C-site vacancy in the interface region of SiO2 on a 4H-SiC(1-100) substrate, 4H-SiC, 0.2 Å in from interface 2, bonding 1 O + 3 Si by HSE06 (remark: one site in one model; the defect moves or rebonds away from this site; this method missed its lab check) => 29Si isotropic hyperfine interaction at the main spin-bearing atom, charge state -1 -76.9 MHz
an O vacancy with added H near the interface of HfO2/SiO2 on Si(001) (model 2), 1.0 Å into the amorphous SiO2 from interface 1, the upper (001) face of Si against SiO2 by HSE06 (remark: one site in one model; this method missed its lab check) => 29Si isotropic hyperfine interaction at the main spin-bearing atom, charge state 0 -452.3 MHz
As on Si's site near the interface of SiO2 on Si(001) (model 3), 1.6 Å into the amorphous SiO2 from interface 2, at a site bonded to 4 O by HSE06 (remark: one site in one model; this method missed its lab check) => 29Si isotropic hyperfine interaction at the main spin-bearing atom, charge state 0 -653.9 MHz
Se on Si's site near the interface of pseudomorphic Si0.75Ge0.25 on Si(001), 2.0 Å into the Si from interface 1, at a site bonded to 4 Si by HSE06 (remark: one site in one model; this method missed its lab check) => 29Si isotropic hyperfine interaction at the main spin-bearing atom, charge state +1 -48.7 MHz
F_i close to the Si(001)–Si4O5N2 boundary, 0.6 Å inside a-Si4O5N2 from interface 2, Si coordination number 1 (q = +1) and 1 (q = -1) by HSE06 (remark: one site in one model; its rebonding leaves an atom further out short of a bond; this method missed its lab check) => 29Si isotropic hyperfine interaction at the main spin-bearing atom, charge state 0 -108.2 MHz
nitrogen-vacancy–hydrogen complex near the interface of Si3N4-capped polar Al0.25Ga0.75N, within amorphous Si3N4, 1.2 Å from interface 1 (Al0.25Ga0.75N (0001), metal face, against Si3N4) by HSE06 (remark: one site in one model; this method missed its lab check) => 29Si isotropic hyperfine interaction at the main spin-bearing atom, charge state +1 -420.8 MHz